Computed values

1. monoclinic BeCdHgTe₃(010) [No. 8], 8.7 Å thick film: DFT-HSE06 ionization potential 5.62 eV
2. K6O2Se [P-31m], (11-20) surface, 3.4 Å film: HISS+SOC electron affinity 1.17 eV
3. cubic HfPtNi₄ [No. 216]: DFT-HSE06 density of states within about 0.4 eV of the Fermi level 0.568 states/eV per atom
4. Pt2Se3Te [C2/m], sheet, 2 layers: DFT-r2SCAN electron affinity 4.58 eV
5. Cs2OsCl5Br [I4mm], (100) surface, 7.3 Å film: HSE12s ionization potential 6.46 eV
6. LiIrPb2O6 [R3], Ga substituting for Pb (site 2 of 2), 1 in 8: DFT-r2SCAN substitution energy -1.01 eV
7. tetragonal PtAu₂Zn [No. 99]: mBEEF density of states within about 0.4 eV of the Fermi level 0.301 states/eV per atom
8. orthorhombic ZrPt₄Pd(010) [No. 63], 5.9 Å thick film: DFT-r2SCAN work function 4.72 eV